Simulation summary

compound  space group  theory  calculated band gap [eV]
tetragonal Ti6AlInN2  P4/mmm  optB88-vdW  0.0
Sc2GaIn3N6  C2/m  GW (G0W0@PBE)  2.3